Calculated properties

[r²SCAN] monoclinic SbAl5PAs5 (Cm, no. 8): mean distance between the antimony site and the 4 closest atoms = 2.765 angstrom
[PBEsol] In2Sb2AlP5 (Cm): mean distance between the antimony site and the 4 closest atoms = 2.639 angstrom
[PBE] monoclinic Al2Ga2SbAs3 (Cm, no. 8): mean distance between the antimony site and the 4 closest atoms = 2.638 angstrom
[r²SCAN] monoclinic Al2Ga3InSb6 (Cm, no. 8): mean distance between the antimony site and the 4 closest atoms = 2.695 angstrom